Simulation summary

At the vdW-DF-cx level, a neutral Zr vacancy in Hf3Zr3TaN8 in R-3m (30-atom cell) shows a D(E) averaged from about 0.4 eV below to about 0.4 eV above E$_{F}$ of 0.203 states/eV per atom.
According to GGA-PBEsol, the (001) surface of Ni$_{5}$Pt$_{2}$ in #139 (slab thickness = 12.0 Å) has a D(E) averaged from about 0.2 eV below to about 0.2 eV above E$_{F}$ of 1.620 states/eV per atom, a spin polarization near the Fermi level of -59.54 % and a highest spin moment of any atom of 0.706 μ_B.
According to MACE-MPA-0 (machine-learned potential), PdCoTi$_{4}$ in #123 (remark: doubtful: it relaxed to a cell whose proportions differ from the given one's by over 8%) has a formation energy per atom of -0.37 eV/atom.
According to r²SCAN, a neutral Se vacancy (site 1 of 2) in Pb4SSe3 in P4/mmm (32-atom cell) has an average outward relaxation of the first-neighbor shell around the defect of -0.108 Å and a largest displacement of a host atom of 0.399 Å.
At the GGA-PBEsol level, Hf2Zr4GaSb2 in Amm2 shows a bulk modulus B of 125 GPa.
According to GGA-PBEsol, Ga$_{3}$AuLa$_{3}$Ge$_{2}$ in #189 has a D(E) averaged from about 0.2 eV below to about 0.2 eV above E$_{F}$ of 0.464 states/eV per atom, a polycrystalline shear modulus in the Voigt-Reuss-Hill approximation of 25.61 GPa, a VRH-averaged elastic modulus E of 68.88 GPa, an elastic stiffness constant C$_{11}$ of 87.58 GPa, an elastic stiffness constant C$_{12}$ of 70.92 GPa and an elastic stiffness constant C$_{13}$ of 52.66 GPa.
At the BLYP level, a neutral gallium-on-phosphorus antisite defect (site 3 of 4) in ordered In$_{0.25}$Ga$_{0.75}$P$_{0.5}$As$_{0.5}$ in #160 (48-atom cell, μ$_{i}$ = μ$_{i}$(pure element)) (remark: doubtful: it includes the strain energy of another functional's geometry) shows a formation energy E$_{f}$ of 2.25 eV.
At the r2SCAN+SOC level, Hf substituting for Nb (3-fold site) in Nb4GaC3 in P63/mmc (4.17% Hf) shows a D(E) averaged from about 0.4 eV below to about 0.4 eV above E$_{F}$ of 0.273 states/eV per atom.
According to DFT-LDA, the (100) surface of Al$_{4}$YMg in #71 (slab thickness = 4.5 Å) has a D(E) averaged from about 0.2 eV below to about 0.2 eV above E$_{F}$ of 0.637 states/eV per atom.
At the GGA-PBEsol level, Na substituting for Ge in α-quartz GeO2 in P3121 (1 in 9) shows a substitution energy of 5.42 eV.
At the mBEEF level, the (010) surface of Ti2HfMoC4 in C2/m (7.7 Å film) shows a work function of 3.85 eV.
According to HSE, Tl$_{3}$Ca in #221 has a calculated energy band gap of 0.00 eV. In experiments on it, the band gap is 0 eV (a metal, no gap).